- TaNi6Cu5(001) surface (space group P2/m), 12.2 Å film: EAM (force field) surface energy 1.4 J/m2
- CoAuIn (space group P3m1), (11-20) surface, 4.4 Å film: vdW-DF-cx (remark: doubtful: it includes the strain energy of another functional's geometry) surface energy 1.1 J/m2